DFT results

Formula; Space group; Case; Method; Result
ScIr2Ga4; R-3m, No. 166; (0001)-oriented surface, 13.8 Å film; r2SCAN; surface energy 1.5 J/m2
ordered ZrS1.75Se0.25; Cm, No. 8; nanosheet, 1 layer; r2SCAN+D3(BJ); energy of formation -1.8 eV/atom